{"compound": "VPd5Te", "space_group": "P4/mmm", "system": "+1.5% uniaxial strain along [001]", "method": "HSE06", "calculated electronic band gap [eV]": 0.0}
{"compound": "Y4SnSbS2", "space_group": "P2/m, #10", "method": "PBEsol", "volume [Å³/atom]": 24}
{"compound": "TiRu5Al4", "space_group": "P4/mmm, #123", "system": "at 5 GPa", "method": "MS-PBEl", "DOS within ~0.2 eV of E_F [states/eV per atom]": 0.713}
{"compound": "MoZrTi2O8", "space_group": "P422, #89", "method": "LDA", "magnetic moment [μB per atom]": 0.2}
{"compound": "NiPt3Te4", "space_group": "Fmmm", "method": "HSE06", "remark": "doubtful: it includes the strain energy of another functional's geometry", "heat of formation [eV/atom]": -0.4}
{"compound": "Zr3Ir2RhIn3", "space_group": "P-62m", "method": "HSE06", "heat of formation [eV/atom]": -0.8}
{"compound": "CoPtCu5", "space_group": "Cm, #8", "system": "+2% biaxial strain in the (001) plane, other dimensions held", "method": "PET-OMat-S (machine-learned potential)", "E_strained − E_unstrained [meV atom⁻¹]": 10.25, "mean in-plane stress σ_∥ (positive = tensile) [GPa]": 6.315}
{"compound": "PdSiSe3", "space_group": "C2/m, #12", "system": "+1% uniaxial strain along [100]", "method": "r2SCAN+rVV10", "unit cell dimension a [Å]": 14.77, "unit-cell parameter b [Å]": 3.581, "length of lattice vector c [Å]": 9.455, "density [g/cm³]": 5.129, "mean nearest-neighbour (NN) spacing [Å]": 2.323, "smallest first-neighbour distance of silicon [Å]": 2.286}